{"compound": "bare (010) face of beta-Ga₂O₃", "system": "surface Ga atom (bonded to 3 O, and to N of the adsorbate; level with the adsorbate-free surface's top heavy atom; Ga-O 1.82 to 1.95 Å, Ga-adsorbate N 2.01 Å) beside reacted SiMe2(NMe2)2 (split into C4H12NSi (on Ga and O) and C2H6N (on Ga)), adsorbed at a surface density of 0.73 × 10¹⁴ per cm²", "method": "HSE06 ΔSCF on r²SCAN+rVV10 geometries", "remark": "its lab check passed, but had no case like this; the surface is metastable, as it has a lower form; its calibration, in a metal, may not carry over; other products may be lower", "Ga 2p3/2 binding energy (referenced to the vacuum level of the adsorbate-free surface, calibrated to one measured line) [eV]": 1123.89}